When interstitial B in Ru2Al3 in I4/mmm (most stable site, B next to 2 Al and 4 Ru) is calculated with DFT-r2SCAN, the nearest B–Al separation is 2.02 Å, the nearest B–Ru separation is 2.08 Å and the distance from B to the nearest ideal Al lattice site is 1.54 Å.